Simulation summary

crystal & space group & theory & remark & enthalpy of formation [eV atom⁻¹] \\
\hline
Cs2BiF6 & Fm-3m & DFT (PBEsol) & - & -2.44 \\
LuHfNi2Ga4 & Amm2 & AM05 & doubtful: it includes the strain energy of another functional's geometry & -0.65 \\